Simulation summary

Q: What does DFT (r2SCAN) give for the (10$\bar{1}$1) facet of NiFe (R$\bar{3}$m, no. 166) (slab thickness = 8.5 Å)?
A: The work function is 4.62 eV.

Task: estimate the PET-MAD-S 1.6+D3(BJ) (machine-learned potential) result for 2H-WSSe.
Answer: volume 19.3 Å³ per atom

Task: estimate the DFT (PBEsol) result for Si3CSn2 (Imm2).
Answer: lattice constant a 3.725 Å, lattice constant b 11.79 Å, lattice constant c 5.494 Å, density 4.593 g/cm³, mean distance to the nearest neighbour 2.205 Å and shortest distance between two atoms 2.065 Å

Q: What does DFT (PBE) give for the (11-20) surface of NiTeSe (P3m1) (3.7 Å film)?
A: The electron affinity is 4.25 eV.

Task: estimate the DFT-LDA result for BiSb3Se5S (Pm) (remark: doubtful: it includes the strain energy of another functional's geometry).
Answer: energy of mixing from BiSb3Se6 and BiSb3S6 in the Cm structure 7.983 meV/atom

Q: What does rSCAN give for the (11-20) surface of PbSiC2 (R3m) (10.2 Å film)?
A: The ionization energy is 4.14 eV.

Task: estimate the DFT (PBE) result for Fe4Ni (I4/mmm).
Answer: formation energy 0.02 eV per atom

Q: What does DFT (PBEsol) give for the (001) facet of CoNiSi$_{2}$ (P2$_{1}$, no. 4) (slab thickness = 8.8 Å)?
A: The mean distance to the nearest neighbour is 2.290 Å, the distance between the film's outermost nuclei is 7.362 Å and the shortest distance between two atoms is 2.264 Å.

Task: estimate the DFT (PBEsol) result for YIn$_{2}$Ga$_{3}$N$_{6}$ (P31m, no. 157).
Answer: volume 13.7 Å³ per atom

Q: What does PBE+D3 give for a Bi-on-Te substitution in InGaSeTe (R3m, no. 160) (substitution level 1/7) (remark: doubtful: it includes the strain energy of another functional's geometry)?
A: The substitution energy is 1.18 eV.

Q: What does DFT (PBEsol) give for the (11$\bar{2}$0) facet of zinc tin antimonide (R3m, no. 160) (slab thickness = 6.7 Å)?
A: The work function is 4.87 eV.

Q: What does rev-vdW-DF2 give for a neutral Se vacancy defect (site 3 of 4) in a sheet of GeSb$_{2}$Se$_{4}$ (cell size N$_{atoms}$ = 28)?
A: The computed gap between filled and empty levels is 0.000 eV.

Q: What does DFT (PBEsol) give for cobalt tetraboride (Pnnm, no. 58)?
A: The lattice constant a is 4.537 Å, the lattice constant b is 5.306 Å, the lattice constant c is 2.932 Å, the density is 4.807 g/cm³, the mean distance to the nearest neighbour is 1.770 Å and the shortest distance between two atoms is 1.712 Å.

Task: estimate the DFT (r2SCAN) result for neutral Si on the Pt site (site 1 of 4) in Zr$_{3}$TiPt$_{4}$Si$_{4}$ (Pm, no. 6) (cell size N$_{atoms}$ = 24).
Answer: density of states within about 0.4 eV of the Fermi level 0.401 states/eV per atom

Q: What does r2SCAN+rVV10 give for a Bi-on-Sn substitution in SnGe$_{2}$O$_{6}$ (C2/c, no. 15) (substitution level 1/4) (remark: doubtful: it includes the strain energy of another functional's geometry)?
A: The substitution energy is 2.86 eV.

Q: What does DFT (r2SCAN) give for the (11$\bar{2}$0) facet of Sn$_{2}$SiGe$_{3}$ (P3m1, no. 156) (film thickness: 8.4 Å, termination: H)?
A: The computed band gap is 1.19 eV.